1. hexagonal Zr in P6₃/mmc, No. 194, Mo_Zr at the prismatic ⟨a⟩ edge dislocation, dislocation with 1/3⟨11-20⟩ Burgers vector on the (11̄00) slip plane, line sense along [0001], supercell length 10.2 Å per defect along the line: DFT (PBEsol) distance from Mo to its nearest atom (at the core) 2.62 Å, Löwdin charge of Mo (at the core) -0.04 e, distance of its best site from the core's centre 1.6 Å, excess Voronoi volume of its best site in the clean core -4.2 %